DFT results

Within MS-PBEl, TaRhCo (P63/mmc) is found to have a mean atomic volume of 13.6 Å³/atom.

Within TPSSh, tetragonal AlAuS2 (I-42d, #122) is found to have a mean atomic volume of 21.0 Å³/atom.